Task: estimate the transition-state theory on optB88-vdW//r2SCAN+rVV10 result for the reaction [C2H3O2]* + HfCp(NMe2)3 → NMe2* + [C2H3O2]Hf(C5H5)(NMe2)2 (HfCp(NMe2)3 = (cyclopentadienyl)tris(dimethylamido)hafnium) at a full inhibitor layer of acetic acid (bound by AcOH + NH2* → C2H3O2* + NH3; 4.3 per nm²) on amorphous Si₃N₄ film surface with NH₂ and NH site densities of 4.3 and 4.3 nm⁻², respectively (1.16 nm² cell, gas at 10 Pa) (remark: not checked against measurements; a higher saddle may lie on the way; its edge-sharing tetrahedra may be unusually reactive; one patch of a glass that a learned potential made; the slab has a lower form; with estimated vibrations).
Answer: log10 of the rate constant of the reaction from the adsorbed state in s⁻¹ (250 °C) -21.9

Q: What does r2SCAN on PBEsol geometries give for the 90° (edge) 1/2⟨110⟩ dislocation in elemental rhodium (Fm3̄m) (Burgers vector 1/2⟨110⟩, line along ⟨112⟩, glide plane (111), dipole array with cores 24 Å apart) (remark: not checked against measurements)?
A: The line energy (core and elastic parts) is 1.516 eV/Å.

Q: What does r2SCAN-D4//ωB97X-D3(BJ) give for the gas-phase dissociative electron attachment e⁻ + InMe(NEtMe) → In(NEtMe)⁻ + CH3 (remark: not checked against measurements)?
A: The thermochemical threshold energy at 0 K is 0.48 eV.

Task: estimate the transition-state theory on r2SCAN+rVV10 result for the reaction Si-O + H2 → Si-H + H-O of one molecule with one Si-O bond in carbon-doped oxide (SiCOH) with two CH3 for every three Si (amorphous Si₂₇C₁₈O₄₅H₅₄ model) (at one 1.63 Å bond picked for a low product, with the attacked Si bonded to 3 O and 1 C, and the leaving O to 2 Si at an angle of 140° to the bond) (remark: not checked against measurements; the glass is a bond-switching model; may be several orders of magnitude too high; no tunnelling or back reaction).
Answer: log10 of the rate constant in s⁻¹ (once the molecule is beside the bond, 25 °C) -33.9 and log10 of the rate per bond in s⁻¹ (in equilibrium with the gas at 1 bar, 25 °C) -35.9

Q: What does DFT (r2SCAN) give for an O atom (neighbours Zn at 1.96 Å (which has 4 O), Zn at 2.02 Å (4 O), In at 2.12 Å (3 O), Zn at 2.13 Å (4 O); 3.42 Å from the defect) at an O vacancy (charge +1; the missing O was bonded to 1 In, 1 Ga and 1 Zn; nearest metals In at 1.8 Å, Zn at 2.0 Å, Ga at 2.8 Å, In at 3.6 Å and Zn at 4.0 Å) in amorphous InGaZnO4 of low density (4.75 g/cm³) (remark: not checked against measurements; a learned potential made the glass; this form is never the stable one in HSE06)?
A: The isotropic ¹⁷O hyperfine coupling is -54.3 MHz, the principal ¹⁷O hyperfine value (smallest in size) is -35.2 MHz, the principal ¹⁷O hyperfine value (middle in size) is -35.4 MHz and the principal ¹⁷O hyperfine value (largest in size) is -92.2 MHz.

Task: estimate the rev-vdW-DF2 result for the reaction Al(CH3)2Cl* → Al(CH3)2* + Cl* on Mo(110) (remark: this method puts whole depositions too far uphill).
Answer: reaction energy (each species adsorbed separately) -0.43 eV

Task: estimate the DFT (r2SCAN) result for a free-standing [0001] nanowire (d = 0.64 nm) of osmium (P6₃/mmc) (10 atoms per repeat) (remark: not checked against measurements; magnetic here, unlike the bulk, perhaps spuriously).
Answer: excess energy over the bulk crystal (0 K) 2.249 eV/atom and excess energy per nominal surface area (0 K) 4.13 J/m²

Q: What does a collision-limit estimate on r2SCAN-D4//PBE0-D3(BJ) give for the gas-phase reaction In(SH)3 → In(SH)2 + SH (remark: not checked against measurements)?
A: The log10 of an upper bound on the high-pressure rate constant in s⁻¹ (200 °C) is -13.8, the log10 of an upper bound on the high-pressure rate constant in s⁻¹ (300 °C) is -8.2 and the log10 of an upper bound on the high-pressure rate constant in s⁻¹ (400 °C) is -4.3.

Q: What does PBEsol ΔSCF on r2SCAN+rVV10 geometries give for a C atom (in C2H5; bonded to 2 H and C, and to O of the surface) of reacted GaEt3 (split into C2H5Ga (on Ir and O), C2H5 (on O) and C2H5 (on Ir)) on (2×2) phase of fcc-site O on Ir(111) at 1/4 ML coverage (coverage 0.98 per nm²) (remark: its lab check passed, but had no case like this; other products may be lower)?
A: The core-level C 1s binding energy (from the Fermi level, calibrated to one measured line) is 285.37 eV.

Task: estimate the optB88-vdW//r2SCAN+rVV10 result for tricarbonyl(trimethylenemethane)ruthenium adsorbed on a full inhibitor layer of tris(dimethylamino)(methyl)silane (bound by SiMe(NMe2)3 + H* → SiC5H15N2* + C2H7N; 1.4 per nm²), less one molecule per cell, on a-SiO₂ (4.1 OH/nm²) (1.45 nm² cell) (remark: not checked against measurements; one patch of a glass that a learned potential made; the slab has a lower form).
Answer: molecular adsorption energy (negative if bound) -0.99 eV

Task: estimate the PW6B95-D3(BJ)//ωB97X-D3(BJ) result for the ligand redistribution Ga(C₂H₅)₃(g) + Si₂H₆(g) → GaH(C₂H₅)₂(g) + CH₃CH₂SiH₂SiH₃(g) (remark: not checked against measurements).
Answer: reaction enthalpy at 298 K -11.8 kJ/mol

Task: estimate the DFT (r2SCAN) result for interstitial hydrogen in amorphous gallium zinc oxide (Ga:Zn = 5:1) (charge +1, as a hydroxyl whose O is bonded to Ga at 1.89 Å, Ga at 1.89 Å, with the next O 2.28 Å from H) (remark: a learned potential made the glass; this method's wavenumbers just missed their lab check).
Answer: harmonic O-H stretch wavenumber 3629 cm-1, O-H bond length 0.973 Å and Bader charge of H 0.63 e

Q: What does rev-vdW-DF2//r2SCAN+rVV10 give for bis(ethylcyclopentadienyl)ruthenium adsorbed on a full inhibitor layer of ethanol (bound by EtOH + OH* → C2H5O* + H2O; 4.1 per nm²), less one molecule per cell, on amorphous TiO2 with 4.1 OH per nm² (1.46 nm² cell) (remark: not checked against measurements; one patch of a glass that a learned potential made)?
A: The molecular adsorption energy (negative if bound) is -0.68 eV.

Q: What does PBEsol on rescaled r2SCAN geometries give for a free-standing 0.67 nm thick (110) film of W (Im-3m) (3 atomic layers, with 7 Cl atoms/nm² adsorbed in an ordered layer on the top face) (remark: not checked against measurements; the adsorbed atoms are so close that they probably repel and overlap)?
A: The adsorption energy per Cl atom (against ½ Cl2, negative if bound, without zero-point energy) is -2.65 eV.

Task: estimate the ωB97M-V//PBE0-D3(BJ) result for the gas-phase reaction [ZnH(OiPr)]2 → 2 ZnH(OiPr) (remark: not checked against measurements).
Answer: dissociation enthalpy at 298 K 166.8 kJ/mol, Gibbs energy of reaction at 298 K and 1 bar 115 kJ/mol, Gibbs energy of reaction at 500 K and 1 bar 78 kJ/mol and Gibbs energy of reaction at 700 K and 1 bar 42 kJ/mol

Q: What does r2SCAN+rVV10 give for the initially bare AlN(101̄0) surface at HF coverage of 1.1 nm⁻² (0.93 nm² cell) (remark: from a provisional projection)?
A: The mean F-Al ICOHP (added F bonded to 1 Al) is -7.66 eV and the mean F-Al bond order ICOBI (added F bonded to 1 Al) is 0.62.